Simulation summary

SSe3W2 (space group Pmm2), Sb_Se (site 1 of 3), 1/12 substitution
functional: r2SCAN+D3(BJ)
substitution energy: 2.38 eV

Sc3VO7 (space group C2221), Zr substituting for V, 1 in 4
functional: GGA-PBEsol
substitution energy: -0.21 eV

tetragonal germanium(IV) oxide, Te_O, 1/32 substitution
functional: r²SCAN
substitution energy: 10.31 eV

Cr3Si-type triniobium aluminide, Au_Al, 1/8 substitution
functional: r2SCAN+SOC
substitution energy: -0.07 eV

FeTi2V (space group P4/mmm), Ta_V, 1/8 substitution
functional: LDA
remark: doubtful: it includes the strain energy of another functional's geometry
substitution energy: 0.03 eV

Ga3VZn3 (space group R-3m), Al_Zn, 1/12 substitution
functional: GGA-PBEsol
substitution energy: 0.06 eV

Cu5O8Zn (space group I-4m2), Ni_Cu (4-fold site), 1/10 substitution
functional: GGA-PBEsol
remark: doubtful
substitution energy: -0.57 eV

AsHfPTi (space group P-6m2), Na_Hf, 1/8 substitution
functional: r²SCAN
substitution energy: 2.37 eV

Zr2Si (space group I4/mcm), Ni substituting for Si, 1 in 8
functional: LDA
substitution energy: 1.94 eV

Na2AgP (space group Cmcm), Hg substituting for Na, 1 in 16
functional: SevenNet-0 (machine-learned potential)
substitution energy: 1.00 eV

Ag2GeMgS4 (space group Pmn2_1), Sb_Ge, 1/4 substitution
functional: PET-OMat-S (machine-learned potential)
substitution energy: 1.33 eV

Ni6SbTe2 (space group I4mm), Se_Te (8-fold site), 1/8 substitution
functional: GGA-PBEsol
substitution energy: 0.02 eV

skippenite (Bi2Se2Te), Br_Se, 1/14 substitution
functional: LDA
remark: doubtful
substitution energy: -0.51 eV

Ga8Sr3 (space group C2/m), Si_Ga (site 2 of 4), 1/24 substitution
functional: HSE
substitution energy: 0.05 eV

La2O9SiTi2 (space group C2/m), Hf_La (19-fold site), 1/4 substitution
functional: SevenNet-0+D3(BJ) (machine-learned potential)
substitution energy: 1.55 eV

Ti3Pt (space group Pm-3n), Bi substituting for Ti, 1 in 24
functional: OFR2
remark: doubtful: it includes the strain energy of another functional's geometry
substitution energy: 1.11 eV